With binary-encounter-Bethe (BEB) theory on Hartree-Fock orbitals with an ωB97M-V threshold, we obtain for gaseous cyclohexanone (remark: not checked against measurements) an electron energy at the peak of the ionisation cross section of 81 eV. Calculations on gaseous S2Cl2 (name: disulfur dichloride) with binary-encounter-Bethe (BEB) theory on Hartree-Fock orbitals with an ωB97M-V threshold (remark: not checked against measurements) yield an electron energy at the peak of the ionisation cross section of 68 eV. Calculations on gaseous tfac (name: the neutral radical of the trifluoroacetylacetonato ligand) with binary-encounter-Bethe (BEB) theory on Hartree-Fock orbitals with an ωB97M-V threshold (remark: not checked against measurements) yield an electron energy at the peak of the ionisation cross section of 102 eV. Calculations on gaseous EtCHO (name: propanal) with binary-encounter-Bethe (BEB) theory on Hartree-Fock orbitals with an ωB97M-V threshold (remark: not checked against measurements) yield an electron energy at the peak of the ionisation cross section of 83 eV. Calculations on gaseous CCl3O (name: trichloromethoxy radical) with binary-encounter-Bethe (BEB) theory on Hartree-Fock orbitals with an ωB97M-V threshold (remark: not checked against measurements) yield an electron energy at the peak of the ionisation cross section of 79 eV. Calculations on gaseous 1,3,5-C6H3F3 (name: 1,3,5-trifluorobenzene) with binary-encounter-Bethe (BEB) theory on Hartree-Fock orbitals with an ωB97M-V threshold (remark: not checked against measurements) yield an electron energy at the peak of the ionisation cross section of 94 eV. Calculations on gaseous SiH3OO (name: silylperoxyl radical) with binary-encounter-Bethe (BEB) theory on Hartree-Fock orbitals with an ωB97M-V threshold (remark: not checked against measurements) yield an electron energy at the peak of the ionisation cross section of 85 eV. With binary-encounter-Bethe (BEB) theory on Hartree-Fock orbitals with an ωB97M-V threshold, we obtain for gaseous SiF3O (name: trifluorosiloxy radical) (remark: not checked against measurements) an electron energy at the peak of the ionisation cross section of 120 eV. Calculations on gaseous HCOOMe (name: methyl formate) with binary-encounter-Bethe (BEB) theory on Hartree-Fock orbitals with an ωB97M-V threshold (remark: not checked against measurements) yield an electron energy at the peak of the ionisation cross section of 92 eV. Calculations on gaseous NEt2 (name: diethylaminyl radical) with binary-encounter-Bethe (BEB) theory on Hartree-Fock orbitals with an ωB97M-V threshold (remark: not checked against measurements) yield an electron energy at the peak of the ionisation cross section of 78 eV. Calculations on gaseous CH2=CHCN (name: acrylonitrile) with binary-encounter-Bethe (BEB) theory on Hartree-Fock orbitals with an ωB97M-V threshold (remark: not checked against measurements) yield an electron energy at the peak of the ionisation cross section of 81 eV. Calculations on gaseous CFCl (name: chlorofluoromethylene) with binary-encounter-Bethe (BEB) theory on Hartree-Fock orbitals with an ωB97M-V threshold (remark: not checked against measurements) yield an electron energy at the peak of the ionisation cross section of 86 eV. Calculations on gaseous OCH3 (name: methoxy radical) with binary-encounter-Bethe (BEB) theory on Hartree-Fock orbitals with an ωB97M-V threshold (remark: not checked against measurements) yield an electron energy at the peak of the ionisation cross section of 90 eV. Calculations on gaseous norbornadiene (name: bicyclo[2.2.1]hepta-2,5-diene) with binary-encounter-Bethe (BEB) theory on Hartree-Fock orbitals with an ωB97M-V threshold (remark: not checked against measurements) yield an electron energy at the peak of the ionisation cross section of 74 eV. With binary-encounter-Bethe (BEB) theory on Hartree-Fock orbitals with an ωB97M-V threshold, we obtain for gaseous SiHCl2 (name: dichlorosilyl radical) (remark: not checked against measurements) an electron energy at the peak of the ionisation cross section of 67 eV. Calculations on gaseous c-C4F6 (name: hexafluorocyclobutene) with binary-encounter-Bethe (BEB) theory on Hartree-Fock orbitals with an ωB97M-V threshold (remark: not checked against measurements) yield an electron energy at the peak of the ionisation cross section of 120 eV. Calculations on gaseous MeSH (name: methanethiol) with binary-encounter-Bethe (BEB) theory on Hartree-Fock orbitals with an ωB97M-V threshold (remark: not checked against measurements) yield an electron energy at the peak of the ionisation cross section of 66 eV. With binary-encounter-Bethe (BEB) theory on Hartree-Fock orbitals with an ωB97M-V threshold, we obtain for gaseous SiOF2 (name: difluorooxosilicon) (remark: not checked against measurements) an electron energy at the peak of the ionisation cross section of 104 eV. With binary-encounter-Bethe (BEB) theory on Hartree-Fock orbitals with an ωB97M-V threshold, we obtain for gaseous CFCl2 (name: dichlorofluoromethyl radical) (remark: not checked against measurements) an electron energy at the peak of the ionisation cross section of 82 eV.